First-principles data

Crystal  Symmetry  System  Theory  Result  measured
BaSr  Cmmm  (010) surface, 16.8 Å film  revPBE+D3(BJ)  electron work function 2.48 eV  -
Pd  -  (111) slab, approx. thickness 9 Å, Pt instead of the outermost Pd  PBEsol  DOS within ~0.2 eV of EF 2.073 states/eV per atom  -
Sb2S3  R-3m  sheet, 2 layers  LDA  electron affinity χ 5.23 eV  -
CoNiSi4  R-3m  Pt-on-Co substitution, substitution level 1/4  PBE  DOS within ~0.4 eV of EF 0.194 states/eV per atom  -
rock salt TaC  -  (110) surface, t_film = 7.8 Å  PBEsol  surface energy γ 3.67 J/m²  TaC (phase not stated): mean surface energy 1.29 J/m² (1373 K)
In2GeSiO7  Cm  -  PBEsol  average high-frequency dielectric constant 3.689; isotropically averaged refractive index n(λ → ∞) 1.921  -
Li4PtPdGa2  R3m  Ge substituting for Ga (next to 4 Li, 1 Pd and 3 Pt), 1 in 8  PBE  substitutional energy 0.04 eV  -
PbSe  -  sheet  PBE  ionization energy 4.51 eV  -
CdIn  P4/nmm  (110) surface, t_film = 8.9 Å  PBE+D3  electron work function 3.97 eV  -
IrCu7  P4/mmm  neutral Cu vacancy (site 1 of 4), 32-atom host supercell, Cu-rich regime  PBEsol  energy of formation 1.50 eV  -
SnSiS2Se2  C2  -  PET-OMat-S (machine-learned potential)  formation energy per atom -0.44 eV atom⁻¹  -
PtPdGeSi  Pmn21  (100) surface, 7.2 Å film  LDA  DOS within ~0.2 eV of EF 0.445 states/eV per atom  -
MgCuP  Pnma  -  PBE  theoretical E_LUMO − E_HOMO 0.058 eV  -
NaLaZr2O6  Imm2  neutral La vacancy, 40-atom host supercell  r2SCAN  mean radial displacement of the defect's first coordination shell (positive outward) 0.452 Å; maximum atomic displacement in the host lattice 0.492 Å  -
HfZrC  Pmn21  Ti substituting for Hf, 1 in 8  r2SCAN  cell length a 3.370 Å; unit-cell parameter b 5.435 Å; lattice parameter c 5.431 Å; average nearest-neighbor distance at the 3-coordinate dopant site 2.184 Å; change in average atomic volume -1.142 %  -
In2AlPAs2  Cm  neutral Al vacancy, 30-atom cell  PBEsol  mean radial displacement of the defect's first coordination shell (positive outward) -0.236 Å; maximum atomic displacement in the host lattice 0.396 Å  -